alpha-P3N5 (space group C2/c), As substituting for N (site 2 of 3), 1 in 20
functional: r²SCAN
substitutional energy: 3.87 eV

TaWSSe3 (space group P-3m1), Se-site I (site 2 of 3), 1 out of 18
functional: optB88-vdW
remark: doubtful: it includes the strain energy of another functional's geometry
substitutional energy: 0.33 eV

Y2IrPt3Al4 (space group P-4m2), La substituting for Y, 1 in 8
functional: HSE
substitutional energy: 0.15 eV

Hg6SSe5 (space group P1), Br substituting for Se (site 5 of 5), 1 in 10
functional: BEEF-vdW
remark: doubtful: it includes the strain energy of another functional's geometry
substitutional energy: -0.53 eV